Hg1 N2 (C2/m) by r²SCAN -> hole mass (harmonic mean over directions) 0.503 m_e
CsCl-type SrS, at 3 gigapascals by r²SCAN -> hole mass (harmonic mean over directions) 0.431 m_e